Computed values

With transition-state theory on r²SCAN+rVV10, we obtain for the reaction Hf(NMe2)4 → C8H23HfN4* + H* (by C-H scission; Hf(NMe2)4 = tetrakis(dimethylamido)hafnium) at a full inhibitor layer of 3-hexyne (bound by hexyne → C6H9* + ½ H2; 3.4 per nm²) on W(110) (clean surface) (1.48 nm² cell, gas at 10 Pa) (remark: not checked against measurements; a product has no bond to the surface, and might desorb; an unconfirmed saddle; assumes that the H is carried off; with estimated vibrations) a log10 of the net rate per site in s⁻¹ at 150 °C, ignoring competing reactions of -17.9, a log10 of the net rate per site in s⁻¹ at 250 °C, ignoring competing reactions of -15.8 and a log10 of the net rate per site in s⁻¹ at 350 °C, ignoring competing reactions of -14.3. Calculations on H atom loss from gaseous GeH3(NiPr2) to form GeH2(NiPr2) with r²SCAN-D4//ωB97X-D3(BJ) (remark: not checked against measurements) yield a bond dissociation energy (BDE) at 0 K of 3.15 eV. With r²SCAN-D4//ωB97X-D3(BJ), we obtain for the HfI3···SiI(NH2)3 product complex formed from HfI4 and Si(NH2)3 in the gas phase (doublet; second reactant: a molecular model of a K centre, which is a threefold Si with an unpaired electron; surface modeled: silicon nitride) (remark: not checked against measurements; strong spin-orbit coupling is left out) an enthalpy minus the summed enthalpies of the isolated reactants, all at 298 K of -120.3 kJ/mol. Calculations on an ordered monolayer of the thiol C4H10S (R-SH → RS* + H*, R = butyl, H* on a surface anion) on bare rutile SnO2(110) (3.11 molecules per nm², 2 per cell) with rev-vdW-DF2 (remark: sensitive to the slab's thickness) yield a number of gauche defects in the tails of 0 per cell, a mean number of adsorbate–substrate bonds of 1 per molecule and an average S–Sn bond length (molecule–surface) of 2.50 Å. With r²SCAN, we obtain for O_N in beta-trisilicon tetranitride (on the N site with 3 Si neighbours at a mean 1.74 Å, net spin 1 μB at charge -2 and 0 μB at charge -3, in a metastable form at charge -2) (remark: it has rearranged away from the named sites; one charge is never the lowest (negative U); such energies were too low in their lab check) a vertical transition energy for radiative electron capture, initial charge state -2 of 0.98 eV, an optical ionization energy (vertical) for electron detrapping from charge -3 of 2.83 eV, an E_em^vert (h⁺ capture, initial q = -3) of 2.16 eV and an optical ionization energy (vertical) for hole detrapping from charge -2 of 4.01 eV. With r²SCAN-D4/SMD//B3LYP-D4, we obtain for the aqueous oxidation of the Si-H bond of Si(OH)-H on an edge of a ten-atom cage cut from silicon and capped with H, as on a (100) face (a cluster model of silicon) by H2O2 (3 further explicit waters, etchant at 1 mol/L, multistep oxidation) (remark: this method missed its lab check; the change with temperature is unreliable) a log10 of the pseudo-first-order Eyring rate constant per bond in s⁻¹ at 80 °C and 1 mol/L etchant of 1.1. Calculations on carbon (Fd-3m, no. 227) (under a constant hydrostatic tension of 2 GPa, in shear on (111) along [11-2], other stresses relaxed, stress and strain counted from the hydrostatic state) with r²SCAN yield a stiffness of the softest long-wavelength acoustic mode at a shear strain of 28% of 92.5 GPa. With r²SCAN ΔSCF on r²SCAN+rVV10 geometries, we obtain for an O atom (in Cl2MoO2; bonded to Mo) of reacted MoO2Cl2 (split into ClMoO2 (on Ga and N) and Cl (on Ga)) on bare GaN(10-10) (coverage 1.01 per nm²) (remark: not checked against measurements; other products may be lower; less sure, as electrons probably drifted into a level that the hole pulls down) a ΔBE(O 1s) vs. O bonded to Mo in MoO2Cl2(g) of -2.35 eV and a screening contribution to the O 1s binding energy shift with respect to O bound to Mo in gaseous MoO2Cl2 of -1.91 eV.